formula & space group & case & method & cell volume per atom [Å^3/atom] \\
\hline
MgB2GeN4 & I-42m, tetragonal & +2.4% axial strain in the [100] direction & r2SCAN meta-GGA & 8.5 \\